- Sr4ZnCdP2As2 [Pm]: r²SCAN (remark: doubtful: the cell and its end members may not have kept one structure) energy relative to the composition-weighted average of Sr<sub>2</sub>ZnPAs and Sr<sub>2</sub>CdPAs in their P21/m forms 15.29 meV per atom